Simulation summary

Compound, Space group, Case, Functional, Remark, ΔE_sub [eV]
rhombohedral TaVCrC2, "R3m, rhombohedral", "silicon atom occupying a carbon lattice site (next to 3 Ta and 3 V), 1/14 substitution", MACE-MPA-0 (machine-learned potential), -, 3.6
Zr3NiO, Cmcm, "Ge substituting for Ni, 1 in 6", r2SCAN, -, -0.6
orthorhombic Ti3Nb2VN6, "Pmm2, orthorhombic", "antimony atom occupying a niobium lattice site (site 1 of 2), 1/8 substitution", PET-OMat-S (machine-learned potential), -, 5.4
cubic tantalum(IV) carbide, -, "ruthenium atom occupying a tantalum lattice site, 1/16 substitution", HSE06, doubtful, 3.6